DFT results

We ran r2SCAN on AgNiSr6 (P-31c) and found that its NN Sr–Ni separation is 2.97 Å and its NN Sr–Ag separation is 3.19 Å. We ran r²SCAN+rVV10 on C12H10I3N2Sb (P-1) and found that its NN H–C separation is 1.08 Å, its NN N–C separation is 1.34 Å, its shortest C–C distance is 1.35 Å, its NN N–Sb separation is 2.42 Å, its NN Sb–I separation is 2.82 Å and its NN H–I separation is 2.95 Å. We ran r2SCAN on ordered BaGa2.5Al1.5 (Ibam) and found that its NN Ga–Al separation is 2.64 Å, its shortest Ga–Ga distance is 2.67 Å and its NN Ba–Ga separation is 3.45 Å. We ran r²SCAN+rVV10 on Tl3CsCl4 (Cmmm) and found that its NN Tl–Cl separation is 3.16 Å and its NN Cs–Cl separation is 3.34 Å. When MnCuF6 (P-1) is calculated with r²SCAN+U, the NN Mn–F separation is 1.80 Å and the NN Cu–F separation is 1.90 Å. When Zn9PdRh2 (P4/mmm) is calculated with r2SCAN, the NN Rh–Zn separation is 2.64 Å, the shortest Zn–Zn distance is 2.65 Å and the NN Pd–Zn separation is 2.67 Å. We ran r²SCAN+rVV10 on C6H4N2O7U (P212121) and found that its NN O–H separation is 0.99 Å, its NN C–H separation is 1.08 Å, its NN C–O separation is 1.24 Å, its NN C–N separation is 1.32 Å and its NN U–O separation is 1.77 Å. We ran r2SCAN on LiTlOs2O8 (C2/m) and found that its NN Os–O separation is 1.73 Å, its NN Li–O separation is 2.04 Å and its NN Tl–O separation is 2.81 Å. We ran r2SCAN on CoMnNbHf (F-43m) and found that its NN Hf–Co separation is 2.69 Å, its NN Hf–Mn separation is 2.69 Å and its NN Nb–Mn separation is 2.69 Å. When Ti3MnCaSr3O12 (Pma2) is calculated with r²SCAN+U, the NN Mn–O separation is 1.90 Å, the NN Ti–O separation is 1.93 Å, the NN Ca–O separation is 2.47 Å and the NN Sr–O separation is 2.56 Å. When simple hexagonal Sn is calculated with r2SCAN, the shortest Sn–Sn distance is 3.02 Å. We ran r2SCAN on PaCa3Na2S6 (C2/m) and found that its NN Pa–S separation is 2.75 Å, its NN Ca–S separation is 2.80 Å and its NN Na–S separation is 2.88 Å. We ran r²SCAN+U+rVV10 on MoAgCl6 (R-3) and found that its NN Mo–Cl separation is 2.36 Å and its NN Ag–Cl separation is 2.64 Å. When Li3PtO4 (P2/c) is calculated with r2SCAN, the NN Pt–O separation is 1.94 Å and the NN Li–O separation is 2.01 Å. When MgNi4B (P6/mmm) is calculated with r2SCAN, the NN Ni–B separation is 1.97 Å, the shortest Ni–Ni distance is 2.41 Å, the NN Mg–B separation is 2.78 Å and the NN Mg–Ni separation is 2.78 Å. We ran r²SCAN+rVV10 on C11H15NO7S2V (P-1) and found that its NN H–C separation is 1.08 Å, its NN C–O separation is 1.23 Å, its NN N–C separation is 1.32 Å, its NN O–S separation is 1.54 Å and its NN V–O separation is 1.61 Å. We ran r²SCAN+U on MoBaF7 (P21/c) and found that its NN Mo–F separation is 1.85 Å and its NN Ba–F separation is 2.44 Å. We ran r2SCAN on NbPt2Be (P4/mmm) and found that its NN Pt–Be separation is 2.45 Å and its shortest Nb–Nb distance is 2.79 Å. When Cu5Ga4 (P-1) is calculated with r2SCAN, the NN Cu–Ga separation is 2.53 Å. We ran r2SCAN on HfTaSnC (P-3m1) and found that its NN Ta–C separation is 2.20 Å, its NN Hf–C separation is 2.27 Å and its NN Ta–Sn separation is 2.96 Å. We ran r²SCAN+rVV10 on C24H16CoN10Se2 (P-1) and found that its NN C–H separation is 1.08 Å, its NN C–N separation is 1.18 Å, its shortest N–N distance is 1.31 Å, its NN C–Se separation is 1.77 Å and its NN Co–N separation is 2.06 Å. When NiCrSrAs2 (I-4m2) is calculated with r2SCAN, the NN Cr–As separation is 2.42 Å, the NN Ni–As separation is 2.42 Å and the NN Sr–As separation is 3.29 Å. We ran r²SCAN+rVV10 on SnZn2Se4 (I-4) and found that its NN Zn–Se separation is 2.45 Å and its NN Sn–Se separation is 2.55 Å. When NaCuAsO4 (P21/c) is calculated with r²SCAN+U, the NN As–O separation is 1.67 Å, the NN Cu–O separation is 1.91 Å and the NN Na–O separation is 2.31 Å.